Computed values

PBEsol on r2SCAN+rVV10 geometries run on S-substituted anatase TiO2 (1 S on O sites per 8 formula units), stress-free, space group P1, the ideal anatase cell's axes a ≤ b (remark: not checked against measurements; functionals give different space groups) finished: average a-axis dynamical effective charge of sulfur = -0.47 e, mean sulfur dynamical effective charge along the b axis = -3.43 e, average c-axis Born charge of sulfur = -1.60 e